When WMo8 in I4/mmm is calculated with PET-OMat-S (machine-learned potential), the cell volume per atom is 16 A^3/atom.

We ran r2SCAN on C$_5$Ta$_2$W$_3$ in Cm and found that its unit-cell parameter a is 5.132 Å, its lattice parameter b is 14.81 Å and its c-axis length is 2.848 Å.